First-principles data

gas-phase dissociative electron attachment e⁻ + Si(nBu)Cl2 → SiCl2⁻ + nBu / CCSD(T)//ωB97X-D3(BJ) (remark: not checked against measurements) / 0 K thermochemical threshold energy: 0.75 eV
the gas-phase dissociative electron attachment e⁻ + WOCl3 → WOCl2 + Cl⁻ / CCSD(T)//ωB97X-D3(BJ) (remark: not checked against measurements; some of this molecule's thresholds have a large triples correction; a ground state's spin is unsure) / 0 K thermochemical threshold energy: 0.19 eV
the gas-phase ion-pair formation e⁻ + ZrCl4(OMe2) → ZrCl3(OMe2)⁺ + Cl⁻ + e⁻ / r²SCAN-D4//ωB97X-D3(BJ) (remark: not checked against measurements) / 0 K thermochemical threshold energy: 7.10 eV
the gas-phase dissociative ionization e⁻ + IrBr(CO)2 → Ir(CO)2 + Br⁺ + 2 e⁻ / PBE0-D3(BJ)//ωB97X-D3(BJ) (remark: not checked against measurements; includes a large, rough spin-orbit shift) / 0 K thermochemical threshold energy: 15.23 eV
electron-induced heterolytic cleavage HCNH → HNC⁺ + H⁻ in the gas phase, parent molecule: iminomethyl radical / r²SCAN-D4//ωB97X-D3(BJ) (remark: not checked against measurements) / 0 K thermochemical threshold energy: 12.82 eV
ionizing electron–GaCl3(NH3) collision producing GaCl3 + NH3⁺ + 2e in the gas phase / B2GP-PLYP-D3(BJ)//ωB97X-D3(BJ) (remark: not checked against measurements) / 0 K thermochemical threshold energy: 11.38 eV
the gas-phase dissociative electron attachment e⁻ + GaMe2(OMe) → GaMe2 + OCH3⁻ / r²SCAN-D4//ωB97X-D3(BJ) (remark: not checked against measurements) / 0 K thermochemical threshold energy: 2.46 eV
dissociative ionization of gaseous ZrCl(NH2)2 to ZrCl(NH2)⁺ + NH2 + 2e⁻ by electron impact / B2GP-PLYP-D3(BJ)//ωB97X-D3(BJ) (remark: not checked against measurements) / 0 K thermochemical threshold energy: 11.13 eV
gas-phase dissociative ionization e⁻ + SnHEt → SnEt + H⁺ + 2 e⁻ / PBE0-D3(BJ)//ωB97X-D3(BJ) (remark: not checked against measurements) / 0 K thermochemical threshold energy: 16.15 eV
gas-phase electron-impact dissociative ionization e + MoClBr4 → MoBr4⁺ + Cl + 2e / PBE0-D3(BJ)//ωB97X-D3(BJ) (remark: not checked against measurements) / 0 K thermochemical threshold energy: 10.25 eV
gas-phase electron-impact dissociative ionization HfCl3(O2CH) + e⁻ → O2CH⁺ (rearranged) + HfCl3 + 2e⁻ / r²SCAN-D4//ωB97X-D3(BJ) (remark: not checked against measurements) / 0 K thermochemical threshold energy: 13.13 eV
gas-phase dissociative electron attachment e⁻ + BH2(NEt2) → BH(NEt2) + H⁻ / CCSD(T)//ωB97X-D3(BJ) (remark: not checked against measurements) / 0 K thermochemical threshold energy: 3.80 eV
electron-induced ion-pair dissociation of gaseous GeF2(NH2) into NH2⁺ and GeF2⁻ / ωB97M-V//ωB97X-D3(BJ) (remark: not checked against measurements) / 0 K thermochemical threshold energy: 11.68 eV
gas-phase dissociative attachment (e + TaO(NH2)2 → NH2⁻ + TaO(NH2)) / ωB97M-V//ωB97X-D3(BJ) (remark: not checked against measurements; spin-contaminated) / 0 K thermochemical threshold energy: 3.94 eV
the gas-phase dissociative electron attachment e⁻ + Zr(MeCp)Me → Zr(MeCp)⁻ + CH3 / PBE0-D3(BJ)//ωB97X-D3(BJ) (remark: not checked against measurements) / 0 K thermochemical threshold energy: 2.34 eV
dissociative electron attachment to gas-phase WO2H2 yielding WO2H⁻ + H / PBE0-D3(BJ)//ωB97X-D3(BJ) (remark: not checked against measurements; a ground state's spin is unsure) / 0 K thermochemical threshold energy: 1.29 eV